Calculated properties

LaPb2Ru2Sr (No. 99) was studied in PBEsol+DMFT, where its largest lasting moment of a d shell in the paramagnet equals 0.095 μB, its largest instantaneous moment of a d shell equals 1.485 μB and its mass enhancement of the quasiparticles equals 1.096.

C3Hf5TaV (No. 156) was studied in PBEsol+DMFT, where its largest lasting moment of a d shell in the paramagnet equals 1.637 μB, its largest instantaneous moment of a d shell equals 2.438 μB and its mass enhancement of the quasiparticles equals 1.886.

AgNi7 (No. 225) was studied in PBEsol+DMFT, where its largest lasting moment of a d shell in the paramagnet equals 0.370 μB, its largest instantaneous moment of a d shell equals 1.038 μB and its mass enhancement of the quasiparticles equals 2.565.

MoMnAs (P42/mmc) was studied in PBEsol+DMFT, where its largest lasting moment of a d shell in the paramagnet equals 0.143 μB, its largest instantaneous moment of a d shell equals 1.889 μB and its mass enhancement of the quasiparticles equals 1.191.

Within PBEsol+DMFT, FeInMn6O2 (No. 225) is found to have a largest lasting moment of a d shell in the paramagnet of 3.682 μB and a largest instantaneous moment of a d shell of 3.815 μB.

Fe2MnSn (No. 123) was studied in PBEsol+DMFT, where its largest lasting moment of a d shell in the paramagnet equals 3.006 μB and its largest instantaneous moment of a d shell equals 3.279 μB.

Fe2Ni7 (No. 189) ((10-10) in-plane biaxial strain of -2.4%) was studied in PBEsol+DMFT, where its largest lasting moment of a d shell in the paramagnet equals 2.329 μB and its largest instantaneous moment of a d shell equals 2.636 μB.

AsC2Mn4Ni (No. 187) ((11-20) in-plane biaxial strain of +0.8%) was studied in PBEsol+DMFT, where its largest lasting moment of a d shell in the paramagnet equals 1.942 μB and its largest instantaneous moment of a d shell equals 2.594 μB.

PtCo3 (Pm-3m) was studied in PBEsol+DMFT, where its largest lasting moment of a d shell in the paramagnet equals 0.903 μB, its largest instantaneous moment of a d shell equals 1.670 μB and its mass enhancement of the quasiparticles equals 2.357.

Within PBEsol+DMFT, ordered Hf0.5Zr0.5TiFeRu (No. 115) is found to have a largest lasting moment of a d shell in the paramagnet of 0.182 μB, a largest instantaneous moment of a d shell of 1.697 μB and a mass enhancement of the quasiparticles of 1.277.

Within PBEsol+DMFT, NiO4W (No. 13) (uniaxially strained by +3% along [010]) is found to have a largest lasting moment of a d shell in the paramagnet of 1.857 μB and a largest instantaneous moment of a d shell of 1.900 μB.

AlCo5Cu (No. 107) was studied in PBEsol+DMFT, where its largest lasting moment of a d shell in the paramagnet equals 0.933 μB, its largest instantaneous moment of a d shell equals 1.645 μB and its mass enhancement of the quasiparticles equals 2.325.